Computed values

SiC in F-43m, uniaxial strain ε_zz, z ⊥ (100), ε_xx = ε_yy = ε_xy = 0
functional: r2SCAN
separation of the silicon–carbon neighbours most extended by the load at 15% applied tensile strain: 1.984 Å
separation of the silicon–carbon neighbours most extended by the load at 18% applied tensile strain: 2.005 Å
separation of the silicon–carbon neighbours most extended by the load at 21% applied tensile strain: 2.026 Å
separation of the silicon–carbon neighbours most extended by the load at 24% applied tensile strain: 2.048 Å
separation of the silicon–carbon neighbours most extended by the load at 27% applied tensile strain: 2.069 Å
separation of the silicon–carbon neighbours most extended by the load at 30% applied tensile strain: 2.091 Å